Q: What does DFT-HSE06 give for germanium(IV) sulfide (Cc, monoclinic) (remark: relaxed again to an a axis 22% longer than its try's)?
A: The scattering efficiency of the strongest Raman line above 50 cm⁻¹ in HSE06 is 1044.9 10⁻⁹ per cm and steradian, the scattering efficiency of all the Raman lines above 50 cm⁻¹, longitudinal ones aside, in HSE06 is 5406.0 10⁻⁹ per cm and steradian, the share of the strongest Raman line in the spectrum's area, in HSE06 is 19 % and the highest vibration at Γ, without the longitudinal shift, in HSE06 is 499 cm⁻¹.